[GGA-PBE] Ba2HfZrO6 [Fm-3m], +1.5% uniaxial strain along [110] (remark: doubtful): direction-averaged hole mass mh (harmonic mean) = 1.216 m0
[MACE-MPA-0 (machine-learned potential)] CoTiF₆ [Fm3̄m, No. 225], -1.5% (001) biaxial strain (remark: not the ground state): energy relative to the unstrained structure = 4.452 meV per atom, ⟨σ∥⟩ (tension positive) = -3.280 GPa